Computed values

According to revPBE+D3, cyanospinel K2Cd(CN)4 has a computed bandgap of 6.08 eV.

At the rVV10 level, PbF2 in Fm-3m shows an ω_TO(Γ) of 121 cm⁻¹. When it is measured, the zone-centre TO phonon is 102 cm⁻¹ (fluorite, 298 K).